{"compound": "Ti3Ru", "space_group": "Fm-3m", "method": "DFT-PBEsol", "lowest zone-center optical phonon frequency (negative if imaginary) [1/cm]": 171.7}
{"compound": "Mg2Cu3Ge", "space_group": "R-3m", "system": "Si-for-Ge substitution (Si_Ge), 1 in every 4 substituted", "method": "DFT (r2SCAN)", "substitutional energy [eV]": -0.25}
{"compound": "Hf4NbN4", "space_group": "I4/m", "method": "DFT-PBEsol", "remark": "without LO-TO splitting", "top zone-centre optical mode [1/cm]": 587}
{"compound": "FeNi6 (10-11) surface", "space_group": "R-3", "system": "film thickness 4.1 Å", "method": "r²SCAN+rVV10", "remark": "doubtful", "DOS spin polarization near E_F [%]": -74.23}
{"compound": "FeRhCo2 (100) surface", "space_group": "I-4m2", "system": "film thickness 5.4 Å", "method": "hybrid DFT (HSE06)", "remark": "doubtful: the cells may be in different spin or electronic states, so their differences needn't come from the stated change", "DOS within ~0.2 eV of E_F [states/eV per atom]": 0.320, "DOS spin polarization near E_F [%]": -23.88, "highest spin moment of any atom [μB]": 3.509}
{"compound": "Lu2Ni2In (100) surface", "space_group": "P4/mbm", "system": "film thickness 7.2 Å", "method": "DFT-PBEsol", "WF [eV]": 3.37}
{"compound": "Ag5PdAl9", "space_group": "R3", "method": "optB88-vdW", "remark": "doubtful: it includes the strain energy of another functional's geometry", "excess enthalpy over a mechanical mixture of P-3m1 Ag2Al3 and P-3m1 Pd2Al3 [meV per atom]": -6.639}
{"compound": "lithium metaantimonate (LiSbO3)", "space_group": "R-3c", "system": "(11-20) slab, film thickness 10.4 Å", "method": "DFT (LDA)", "ionization potential [eV]": 7.68}